Crystal, Case, Functional, Remark, Result
amorphous HfO2 between TaN(001) electrodes with 4.8 more O per nm², Ta atom (bonded to 2 O at 2.01 to 2.02 Å and 4 N at 2.11 to 2.38 Å; bonded to the added O; in the electrode's outer plane) at interstitial O (1.9 Å into the amorphous HfO2 from the electrode's outer plane) in a stack, PBEsol ΔSCF on r2SCAN geometries, "atoms' shifts narrowly missed their lab check; one small model of the interface; the stack has a lower, rebuilt form; includes a wider rearrangement of the stack", "Ta 4f XPS binding energy difference (solid vs. Fermi level minus gas-phase TaF₅ vs. vacuum level) -11.19 eV; Ta 4f binding energy shift with respect to the average peak position within the electrode without the defect 0.20 eV; initial-state part of ΔEB(Ta 4f) w.r.t. the mean EB of interior electrode sites with the defect absent -0.01 eV; Ta 4f CLS, final-state part (ref. electrode interior mean, no defect) 0.21 eV"
amorphous Ta₂O₅ sandwiched between TiN(001) electrodes with 5.2 additional O atoms/nm², Ta atom (bonded to 1 N at 1.88 Å and 4 O at 1.90 to 2.04 Å; bonded to the added N; 3.8 Å into the amorphous Ta2O5 from the electrode's outer plane) at N on O's site (2.0 Å into the amorphous Ta2O5 from the electrode's outer plane) in a stack, PBEsol ΔSCF on r2SCAN geometries, atoms' shifts narrowly missed their lab check; one small model of the interface; the oxide's binding energies are probably too high, Ta 4f XPS binding energy difference (solid vs. Fermi level minus gas-phase TaF₅ vs. vacuum level) -10.57 eV